Computed values

1. Pt4Pd4Rh4Li4Ge3Si3 [C2/m, monoclinic]: r2SCAN+rVV10 formation energy -0.69 eV/atom
2. CrFe2Pd4 [C2/m]: r2SCAN meta-GGA formation energy -0.14 eV/atom
3. Al16Cu16Si4O41 [Cm, monoclinic]: r2SCAN+U+rVV10 formation energy -2.43 eV/atom
4. TiZr2N4 [Pnma, orthorhombic]: HSE06 hybrid DFT formation energy -1.54 eV/atom
5. IrRuSb2Te2 [P21, monoclinic]: r2SCAN meta-GGA formation energy -0.31 eV/atom
6. ZrGe [Pnma]: r2SCAN meta-GGA formation energy -0.88 eV/atom
7. GdAg14Cd6GaSn6Te14Se14 [P1]: r2SCAN+rVV10 formation energy -0.34 eV/atom
8. BeCdS2 [Pca21, orthorhombic]: r2SCAN+rVV10 formation energy -0.98 eV/atom